r2SCAN+SOC run on BaLaAu4 (space group No. 191), (11-20) surface plane, 4.8 Å film (remark: doubtful: it includes the strain energy of another functional's geometry) finished: surface formation energy = 0.89 J/m^2
mBEEF run on AlNbC2 (space group No. 166), (11-20) surface plane, 6.2 Å film (remark: doubtful: it includes the strain energy of another functional's geometry) finished: surface formation energy = 2.52 J/m^2
HSEsol run on ScV2B6 (space group No. 191), (10-10) surface plane, 9.1 Å film (remark: doubtful: it includes the strain energy of another functional's geometry) finished: surface formation energy = 4.45 J/m^2
HSE12s run on Pd2NiAu (space group No. 166), (11-20) surface plane, 4.1 Å film (remark: doubtful: it includes the strain energy of another functional's geometry) finished: surface formation energy = 1.56 J/m^2
rVV10+U run on Cs2UBr6 (space group No. 225), (111) surface plane, 12.7 Å film (remark: doubtful: it includes the strain energy of another functional's geometry) finished: surface formation energy = -0.29 J/m^2
SCAN run on LaBiO3 (space group No. 148), (10-11) surface plane, 10.2 Å film (remark: doubtful: it includes the strain energy of another functional's geometry) finished: surface formation energy = 0.79 J/m^2
GGA-PBEsol run on In5N2PAs2 (space group No. 44), (100) surface plane, 7.8 Å film finished: surface formation energy = 0.59 J/m^2
SevenNet-0 (machine-learned potential) run on Ba3O (space group No. 67), (110) surface plane, 9.0 Å film finished: surface formation energy = 0.15 J/m^2
r²SCAN run on Nb2TiC3 (space group No. 12), (010) surface plane, 14.0 Å film finished: surface formation energy = 3.42 J/m^2
SevenNet-0+D3(BJ) (machine-learned potential) run on Cd2HgS3 (space group No. 36), (010) surface plane, 7.2 Å film finished: surface formation energy = 0.43 J/m^2
HSE run on RhNiP (space group No. 129), (100) surface plane, 6.9 Å film (remark: doubtful: it includes the strain energy of another functional's geometry) finished: surface formation energy = 1.92 J/m^2
SOGGA run on LaPd2Au (space group No. 51), (001) surface plane, 13.7 Å film (remark: doubtful: it includes the strain energy of another functional's geometry) finished: surface formation energy = 1.13 J/m^2
r2SCAN+D3(BJ)-ATM run on SrBiO2Br (space group P21/m), (010) surface, 8.5 Å film finished: surface formation energy = 0.59 J/m^2
PET-OMAD-S (machine-learned potential) run on Pd2P (space group Fm-3m), (110) surface, 10.0 Å film finished: surface formation energy = 0.92 J/m^2
r2SCAN+SOC run on Ti2Ga (space group No. 63), (001) surface plane, 9.1 Å film (remark: doubtful: it includes the strain energy of another functional's geometry) finished: surface formation energy = 1.98 J/m^2
r²SCAN run on MoIr8 (space group No. 139), (100) surface plane, 8.1 Å film finished: surface formation energy = 3.20 J/m^2
DFT-LDA run on Mn5ZnGa4 (space group P4/mmm), (101) surface, 7.9 Å film (remark: doubtful: it includes the strain energy of another functional's geometry) finished: surface formation energy = 2.42 J/m^2
r2SCAN+D4 run on InAl2P3 (space group No. 9), (010) surface plane, 17.8 Å film finished: surface formation energy = 1.00 J/m^2
PET-OMat-S (machine-learned potential) run on Ti5Co4Cu (space group No. 123), (110) surface plane, 8.3 Å film finished: surface formation energy = 1.62 J/m^2
PET-OMat-S (machine-learned potential) run on La3Bi2Se (space group P-3m1), (10-10) surface, 3.9 Å film finished: surface formation energy = 0.96 J/m^2
TM run on PtCu (space group No. 141), (001) surface plane, 15.2 Å film (remark: doubtful: it includes the strain energy of another functional's geometry) finished: surface formation energy = 2.34 J/m^2
r2SCAN+SOC run on TaReSi (space group No. 189), (10-10) surface plane, 5.9 Å film finished: surface formation energy = 2.79 J/m^2
SevenNet-0+D3(BJ) (machine-learned potential) run on LiMgInO3 (space group Imm2), (010) surface, 10.7 Å film finished: surface formation energy = 1.16 J/m^2
GGA-PBEsol run on Y6BS5 (space group No. 12), (100) surface plane, 9.4 Å film finished: surface formation energy = 1.45 J/m^2